Calculated properties

Within optB86b-vdW, half-Heusler ScRhTe (biaxially strained by +2.25% in the (001) plane) is found to have a strain energy of 11.09 meV/atom and an average in-plane normal stress (+ tensile, − compressive) of 3.860 GPa.
Within MS1, KIBr<sub>2</sub> (R-3m) is found to have a harmonic average of the effective mass of holes over crystal directions of 1.574 m₀.
InB<sub>4</sub>NSb<sub>4</sub> (R3m) was studied in DFT (LDA), where its E<sub>form</sub> equals 0.22 eV atom⁻¹.
LuC<sub>8</sub> (P6/mmm) was studied in MACE-MPA-0 (machine-learned potential), where its volume per atom equals 9.8 Å3/atom.
Lu<sub>2</sub>GaTe (R-3m) was studied in DFT-r2SCAN, where its E<sub>form</sub> equals -0.97 eV atom⁻¹.
ZrMoS<sub>2</sub>Te<sub>2</sub> (P3m1) was studied in DFT (LDA), where its theoretical E<sub>g</sub> equals 0.00 eV.
K<sub>2</sub>HgSiS<sub>3</sub>Se (Cm) was studied in DFT-HSE06, where its theoretical min. direct gap equals 2.480 eV.
Zr<sub>3</sub>S<sub>3</sub>SeTe<sub>2</sub> (Cm) ((001) plane strained biaxially by +3%, remaining dimensions unchanged) was studied in rVV10 (remark: without LO-TO splitting), where its highest phonon wavenumber at q = 0 (without LO–TO splitting) equals 302 cm-1.